ordered Ge0.5Si0.5O2 (P2_1/c), (001) surface, 9.3 Å thick by r2SCAN meta-GGA (remark: doubtful: it includes the strain energy of another functional's geometry) -> surface formation energy 1.9 J/m²
In2PSb (R3m), (11-20) surface, 8.9 Å film by DFT (PBE) -> surface formation energy 0.4 J/m²